rutile CrO2, Fe(Cr) center, 25% Fe doping | RPBE | electronic density of states near the Fermi level (within about 0.4 eV): 0.527 states/eV per atom | electron spin polarization in an energy window around EF: 7.29 % | net spin magnetization integrated over the cell: 7.864 μB | max. atomic spin moment ms: 2.037 μB
Sn2GeC (space group P-4m2) | PW91 | electronic density of states near the Fermi level (within about 0.4 eV): 0.217 states/eV per atom | enthalpy of mixing ΔH_mix from the F-43m end members SnGe and SnC: 239.2 meV/atom
pyrite-type CuTe2, Va(Te)^{×} center, calculated in a cell of 24 atoms | r²SCAN | electronic density of states near the Fermi level (within about 0.4 eV): 0.579 states/eV per atom
WIrO5 (space group Amm2), Va(O)^{×} center (next to 2 W), calculated in a cell of 28 atoms | r²SCAN | electronic density of states near the Fermi level (within about 0.4 eV): 0.314 states/eV per atom
ZnRu2Si (space group P4/mmm) | LDA | electronic density of states near the Fermi level (within about 0.4 eV): 0.742 states/eV per atom
In2AsN (space group P4/mmm) | GGA-PBE (remark: doubtful) | electronic density of states near the Fermi level (within about 0.4 eV): 0.381 states/eV per atom
Al3Rh2Ir (space group C2/m), Cd(Al) center (next to 2 Ir and 6 Rh), 1 of 12 replaced | TPSS (remark: doubtful) | electronic density of states near the Fermi level (within about 0.4 eV): 0.227 states/eV per atom
TiNbMo2 (space group C2/m), neutral Mo vacancy, 32-atom cell | GGA-PBE | electronic density of states near the Fermi level (within about 0.4 eV): 1.098 states/eV per atom
PbCdAu3 (space group P3m1) | GGA-PBEsol | electronic density of states near the Fermi level (within about 0.4 eV): 0.310 states/eV per atom
MnTiSr2O6 (space group P4/mmm), substitutional vanadium impurity at the Ti site, 1 of 4 replaced | GGA-PBEsol (remark: not the ground state) | electronic density of states near the Fermi level (within about 0.4 eV): 0.073 states/eV per atom | electron spin polarization in an energy window around EF: 53.57 % | net spin magnetization integrated over the cell: 13 μB | max. atomic spin moment ms: 2.535 μB
V2AlC MAX phase (space group P63/mmc), neutral V vacancy, 32-atom cell | vdW-DF-cx | electronic density of states near the Fermi level (within about 0.4 eV): 0.550 states/eV per atom
Si6C5Ge (space group Cm), S substituting for C (site 3 of 5), 1 in 15 | GFN1-xTB (tight binding) | electronic density of states near the Fermi level (within about 0.4 eV): 0.108 states/eV per atom
CsCl-type AlNi | GGA-PBEsol | electronic density of states near the Fermi level (within about 0.4 eV): 0.426 states/eV per atom | G_Hill: 76.63 GPa | E_VRH: 200.4 GPa | stiffness matrix element C11: 223.8 GPa | stiffness matrix element C12: 148.3 GPa | stiffness matrix element C44: 122.6 GPa [measured: shear modulus = 71.5 GPa (B2, 298 K), Young's modulus = 188 GPa (polycrystal, 298 K), C11 = 212 GPa (B2, single crystal, 298 K), C12 = 135.4 GPa (single crystal), C44 = 116.8 GPa (single crystal)]
Ti4CN3 (space group R-3m), O(C) center, 1 of 4 replaced | r²SCAN | electronic density of states near the Fermi level (within about 0.4 eV): 0.385 states/eV per atom
ordered Hf0.8Zr0.2N (space group I4/m), Va(N)^{×} center (next to 5 Hf and 1 Zr), calculated in a cell of 30 atoms | r²SCAN+rVV10 | electronic density of states near the Fermi level (within about 0.4 eV): 0.308 states/eV per atom
CrN (space group I4/mmm), Va(Cr)^{×} center, calculated in a cell of 32 atoms | GGA-PBE (remark: doubtful) | electronic density of states near the Fermi level (within about 0.4 eV): 0.653 states/eV per atom | electron spin polarization in an energy window around EF: 3.40 %
TiCrN2 (space group R-3m), W(Ti) center, 1 of 7 replaced | WC | electronic density of states near the Fermi level (within about 0.4 eV): 0.423 states/eV per atom | electron spin polarization in an energy window around EF: -9.98 % | net spin magnetization integrated over the cell: 13.94 μB | max. atomic spin moment ms: 2.312 μB
Al8CoLu2 (space group Cmmm) | GGA-PBEsol | electronic density of states near the Fermi level (within about 0.4 eV): 0.308 states/eV per atom
Ga4B2P5Sb (space group P3m1), P(B)^{×} center (site 2 of 2), calculated in a cell of 36 atoms | r²SCAN+D3(BJ)-ATM | electronic density of states near the Fermi level (within about 0.4 eV): 0.109 states/eV per atom
silver subfluoride (Ag2F) (space group P-3m1), Na substituting for Ag, 5.56% Na | GGA-PBE (remark: doubtful: the k-mesh, or the interpolation on it, may be too coarse) | electronic density of states near the Fermi level (within about 0.4 eV): 0.122 states/eV per atom
TiTa3C4 (space group Pm-3m) | r²SCAN+SOC | electronic density of states near the Fermi level (within about 0.4 eV): 0.292 states/eV per atom
NiCoSi2 (space group Pmc21) | LDA | electronic density of states near the Fermi level (within about 0.4 eV): 0.349 states/eV per atom
Ti2WGe6 (space group C222) | GGA-PBEsol | electronic density of states near the Fermi level (within about 0.4 eV): 0.348 states/eV per atom
Ga5CoY (space group P4/mmm), Ga(Co)^{×} center, calculated in a cell of 28 atoms | GGA-PBE | electronic density of states near the Fermi level (within about 0.4 eV): 0.391 states/eV per atom